| compound | space group | method | formation energy [eV/atom] |
|---|---|---|---|
| Rb$_{2}$MgI$_{4}$ | I4/mmm, No. 139 | LAK | -1.59 |
| HfV$_{3}$Si$_{2}$C$_{6}$ | P3m1, No. 156 | SOGGA11 | -0.10 |
| NaAgSe | F$\bar{4}$3m, No. 216 | DFT (PBEsol) | -0.53 |
| ordered TaW$_{0.5}$Mo$_{0.5}$ | Fm$\bar{3}$m, No. 225 | SevenNet-l3i5 (machine-learned potential) | -0.18 |